Simulation summary

Formula  Symmetry  Theory  Result
Cu3PSe2S2  Pmn21  HSE  theoretical bandgap 1.6 eV
NaCeRhH6  F-43m  r²SCAN  average partial charge on sodium by Bader partitioning 0.85 e; average partial charge on cerium by Bader partitioning 1.79 e; average partial charge on rhodium by Bader partitioning -0.07 e; average partial charge on hydrogen by Bader partitioning -0.43 e